Q: What does HSE06 hybrid DFT give for a missing N atom near the SiO2-on-Si3N4 interface (2.4 Å into the amorphous Si3N4 from interface 2, at a site bonded to 3 Si) (remark: one site in one model; this method missed its lab check; includes rebonding)?
A: The vertical level above valence band of amorphous Si3N4 (charge 0 to -1) is 3.82 eV, the relaxation energy after the vertical transition (charge 0 to -1) is 1.11 eV, the vertical level above valence band of amorphous Si3N4 (charge -1 to 0) is 1.58 eV, the relaxation energy after the vertical transition (charge -1 to 0) is 1.14 eV and the mass-weighted displacement ΔQ between the charge states (0/-1) is 2.3 amu^½ Å.